Computed values

Calculations on polar orthorhombic (Pca21) ZrO$_2$ with N on 1.56% of the anion sites and Cl on 1.56% of the anion sites (stress-free Zr$_{32}$O$_{62}$NCl supercell, uniform ferroelectric switching through the tetragonal phase) with DFT (LDA) (remark: the same calculation in r2SCAN+rVV10 missed its lab check; real films switch at far lower fields) yield an intrinsic coercive field from max. dE/dP along the path, forward switching of 10.9 MV/cm and an E$_c$ (intrinsic, max. path slope, backward) of 10.4 MV/cm. Calculations on Si at the C site near the interface of nitrided SiO$_2$ over 4H-SiC(11$\bar{2}$0) (3.8 Å into the 4H-SiC from interface 2, at a site bonded to 4 Si, Fermi level at the VBM of 4H-SiC, against Si and graphite) with HISS (remark: one site in one model; not checked against measurements) yield a formation energy (q = +2) of 3.60 eV, a formation energy (q = +1) of 3.75 eV and a formation energy (q = 0) of 4.40 eV. Calculations on a near-interface Si vacancy in Si$_3$N$_4$/Si(111) (7.0 Å into the Si from interface 1, Si coordination 4) with DFT-HSE06 (remark: one site in one model) yield an integrated spin density in charge state 0 of 0.00 μB and a nearest Si–Si spacing across the vacancy for q = 0 of 2.95 Å. Calculations on the Nb interstitial ($\mathrm{Nb_{i}}$) in tetragonal Ti$_2$N (dititanium nitride) (P4$_2$/mnm) with RPBE on r2SCAN geometries (remark: not checked against measurements; it pushes an atom of Ti off its site) yield an E$_{sol}$(Nb) vs. bulk Nb of 5.56 eV.